At the r2SCAN meta-GGA level, NaTl3 intermetallic [No. 221] shows a magnetic moment per atom of 0.00 μ_B/atom.